Simulation summary

| compound | symmetry | case | method | remark | result |
|---|---|---|---|---|---|
| (0001) face of beta-Si3N4 carrying 6.0 NH2 sites and 6.0 NH sites per nm² | - | band of the C-C stretch of CH3 bonded to C (mixed with the N-C stretch of CH2 bonded to C and N; Si-N stretch of NH bonded to Hf and Si; the lower in wavenumber of 2 such; 2 modes per cell) at the reacting site after the step N-H* + Hf(NEtMe)4 → N-Hf(NEtMe)3* + HNEtMe, 1.5 nm² cell | r2SCAN+rVV10 | not checked against measurements; the product may have lower forms | surface-normal component of the infrared intensity per cell 48 km/mol |
| bixbyite In2O3 | Ia-3 | P on O's site, charge +3, P relaxed off the site, like an interstitial beside a vacancy, no free-carrier scattering | HSE06 (partly with r2SCAN force constants) + T-matrix and Boltzmann transport | the same calculation in r2SCAN missed its lab check on dopants that give free carriers; the defect's scattering is probably a little low; rough, as it's largely extrapolated to long waves | lattice thermal conductivity (LTC) with 1 × 10^21 defects/cm^3 at T = 300 K 3.70 W m⁻¹ K⁻¹ |
| CuI(ads) → Cu(ads) + I(ads) on θ-phase CuAl2(001), Al termination, Al precoverage 15.7 nm⁻² | - | 1.46 nm² cell | harmonic transition-state theory on RPBE//rev-vdW-DF2 | the surface itself rearranges; it may split as it lands | 200 °C forward rate constant, log10(k/s⁻¹) 12.1; 300 °C forward rate constant, log10(k/s⁻¹) 12.1; 400 °C forward rate constant, log10(k/s⁻¹) 12.1 |
| substitutionally Si-doped Zn2SnO4 (P4122) (12.5% of Zn sites, 3.1×10²¹ cm⁻³) | - | periodic array of neutral dopants, site beside 4 O, at the undoped r2SCAN lattice, second-lowest competing form, moved to the site beside 6 O, site symmetry 2 | r2SCAN | not checked against measurements | energy relative to the preferred form with site symmetry 1 0.54 eV; average distance from Si to its nearest neighbors 1.834 Å; minimum nearest-neighbor bond length d_min of Si 1.785 Å; longest first-neighbour distance around the silicon atom 1.877 Å; Si off-center displacement 0.09 Å |
| Si–Ge bond cleavage in SiH2(GeH3)-GeH3 (a cluster model of SiGe) by OH⁻ in aqueous solution | - | no further explicit waters, etchant at 1 mol/L, an alternative to the lowest path found, direct path with no adduct | ωB97M-V/SMD//B3LYP-D4 | this method missed its lab check; with so few waters the barrier may be far off; ωB97M-V's barriers for Ge and SiGe are far above those from measured etch rates | largest free energy barrier at 25 °C measured from the reactants or any preceding minimum 32.5 kJ mol⁻¹ |
| diamond (C) | - | Al_C–S_C complex, charge +1, atom: C with 3 C at 1.52 to 1.54 Å and 1 S at 1.70 Å, 1.7 Å from the defect | r2SCAN ΔSCF | such values missed their lab check; one k-point can split like atoms by about 0.3 eV | C 1s core-level shift (CLS) referenced to the ideal bulk crystal 1.49 eV; initial-state C 1s binding-energy shift with respect to the pristine crystal 1.70 eV; final-state relaxation contribution to the C 1s BE shift from the perfect-lattice value -0.21 eV |
| bare Ru(0001) | - | O atom (bonded to C and Si) of intact adsorbed (3-aminopropyl)triethoxysilane, coverage 0.63 per nm² | RPBE ΔSCF on r2SCAN+rVV10 geometries | not checked against measurements; the hole is probably overscreened in this small cell; a charge-transfer final state, so the main line may lie higher | core-level O 1s binding-energy shift (relative to O bonded to C and Si in gaseous APTES, after adding the adsorbate-free surface's work function) 0.91 eV |
| substrate-free ZrO2 film 6 cation layers thick, cut parallel to the (001) plane of the antipolar Pbca crystal | - | indexed on a 10.1 × 5.3 × 5.1 Å cell, bare, doped with 1 La for Zr and 1 interstitial H per 53 Å² cell, dopants in the outermost cation layer | r2SCAN+rVV10 | not checked against measurements; includes a lasting rearrangement of the host | mean doping-induced bond-vector change in cation layer 1 from the dopant-side face 0.52 Å; mean doping-induced bond-vector change in cation layer 2 from the dopant-side face 0.21 Å; mean doping-induced bond-vector change in cation layer 3 from the dopant-side face 0.04 Å; mean doping-induced bond-vector change in cation layer 4 from the dopant-side face 0.02 Å; mean doping-induced bond-vector change in cation layer 5 from the dopant-side face 0.01 Å; mean doping-induced bond-vector change in cation layer 6 from the dopant-side face 0.00 Å |
| OsSi | Pm-3m | unsupported (110) film with a thickness of 2.29 nm, made, 11 atomic layers | PBEsol on rescaled r2SCAN geometries | not checked against measurements | energy per atom relative to the bulk crystal at 0 K 0.143 eV/atom; surface excess energy based on nominal area at 0 K 2.06 J m-2 |
| a Ga dangling bond (backed by three N) near the interface of SiO2 on the polar faces of Al0.25Ga0.75N | - | 0.6 Å into the Al0.25Ga0.75N from interface 1, the metal face, (0001), of Al0.25Ga0.75N against SiO2, total charge 0, reaction: among the atoms of Ga-H + H′2, a step that breaks Ga-H and H-H and forms Ga-O and H-H | r2SCAN+rVV10 | one path at one site in one model; the H2 is bound to the site; not checked against measurements | energy of the reaction's starting structure, taking the isolated uncharged passivated site plus H2 in vacuum as zero -0.40 eV |
| clean AlN(10-10) surface | - | Cl atom (in Cl3Si; bonded to Si, and to Al of the surface; Cl-Si 2.14 Å, Cl-surface Al 2.42 Å) of the adsorbed product of the step Si2Cl6 → SiCl3* + SiCl3* (SiCl3 = trichlorosilyl), coverage 1.08 per nm² | PBEsol ΔSCF on r2SCAN+rVV10 geometries | not checked against measurements; the product may have lower forms | Cl 2p3/2 binding energy shift relative to Cl bonded to Si in gas-phase Si2Cl6 -0.71 eV |
| surface reaction Rh(hfac)(CO)2* -> Rh(hfac)(CO)* + CO* over the (111) facet of Rh precovered with 11.4 Al per nm² | - | 1.57 nm² cell, hfac: hexafluoroacetylacetonate | harmonic transition-state theory on RPBE//rev-vdW-DF2 | the layer has a lower arrangement that the search missed; the surface itself rearranges; the search may have missed a lower arrangement of the layer; may be too fast, as any rise to the separated fragments isn't counted | log10 of the reactive sticking probability at 300 °C 0.0 |